We ran DFT (r2SCAN) on CoAlB in Imma (no spin) and found that its crystallographic density D$_x$ is 5.13 g/cm³, its atomisation energy per atom is 5.04 eV per atom and its density of states at the Fermi energy is 0.285 per eV per atom.
When La$_2$Ag$_8$Sn$_2$O$_{11}$ in P1 is calculated with r2SCAN+rVV10, the crystallographic density D$_x$ is 7.38 g/cm³ and the atomisation energy per atom is 4.52 eV per atom.